Calculated properties

1. beta-NaLiSO$_{4}$ (P31c): r2SCAN magnetic moment per atom 0.00 μ_B/atom
2. GdNiIr$_{4}$ (P6$_{3}$/mmc): r2SCAN magnetic moment per atom 1.13 μ_B/atom
3. wurtz-stannite Li$_{2}$CdSnS$_{4}$: HSEsol magnetic moment per atom 0.00 μ_B/atom
4. EuMo$_{2}$Si$_{2}$B$_{4}$ (Immm): PBE magnetic moment per atom 0.70 μ_B/atom
5. RbTlS (P4/nmm): r2SCAN+rVV10 magnetic moment per atom 0.00 μ_B/atom
6. Mg2MnWO6 (P-1, triclinic): r2SCAN+U magnetic moment per atom 0.00 μ_B/atom
7. Be2ReO5F (P-1): r2SCAN+rVV10 magnetic moment per atom 0.00 μ_B/atom
8. Cs2Tl2V3F13 (P4/mmm): r2SCAN+U magnetic moment per atom 0.00 μ_B/atom
9. LiCaN$_{2}$ (P6$_{3}$/mmc): PBE magnetic moment per atom 0.00 μ_B/atom
10. TlAlSBr2 (P212121): r2SCAN+rVV10 magnetic moment per atom 0.00 μ_B/atom
11. CeRuCu (Pnma): r2SCAN magnetic moment per atom 0.00 μ_B/atom
12. Li2US3 (C2/m, monoclinic): HSE06 (remark: the magnetic order is undecided) magnetic moment per atom 0.33 μ_B/atom